Calculated properties

ωB97M-V//ωB97X-D3(BJ) gives gaseous BiBr2 (name: bismuth dibromide) a Bi 6p weight in the excess-electron MO of the relaxed anion of 81 %, a Br 4p weight in the excess-electron MO of the relaxed anion of 17 % and a root-mean-square orbital radius r_rms of the excess electron (relaxed anion) of 2.0 Å.
ωB97M-V//ωB97X-D3(BJ) gives gaseous BiCl2 (name: bismuth dichloride) a Bi 6p weight in the excess-electron MO of the relaxed anion of 84 %, a Cl 3p weight in the excess-electron MO of the relaxed anion of 14 % and a root-mean-square orbital radius r_rms of the excess electron (relaxed anion) of 1.9 Å.
ωB97M-V//ωB97X-D3(BJ) predicts that gaseous Bi(OMe)2 (name: dimethoxobismuth) has a Bi 6p weight in the excess-electron MO of the relaxed anion of 93 % and a root-mean-square orbital radius r_rms of the excess electron (relaxed anion) of 2.0 Å.